Calculated properties

When the (310) surface of Ni2FeO4 [Fd-3m] is calculated with DFT (r2SCAN) (remark: on (310), next to Ni and O), the energy barrier for H2 dissociation from the molecularly adsorbed state (r²SCAN) is 0.52 eV. We ran DFT (r2SCAN) on the (001) face of Sc8As4S3 [C2/m] (remark: on the Sc4As3 side of (001), nearest to Sc) and found that its energy barrier for H2 dissociation from the molecularly adsorbed state (r²SCAN) is 0.23 eV, its DFT-r2SCAN reaction barrier for H2 dissociation starting from the free molecule and clean surface is 0.07 eV, its r²SCAN co-adsorption energy of adjacent H2 fragments is -1.11 eV and its r2SCAN transition-state energy for H2 dissociation is 0.07 eV.